{"compound": "Cd3Mg3Se5Te", "space_group": "P3m1", "method": "MACE-MPA-0 (machine-learned potential)", "average volume per atom [Å^3/atom]": 29.9}
{"compound": "N₇Sc₄Y₃", "space_group": "Immm, No. 71", "method": "PET-OMat-S+D3(BJ) (machine-learned potential)", "average volume per atom [Å^3/atom]": 12.6}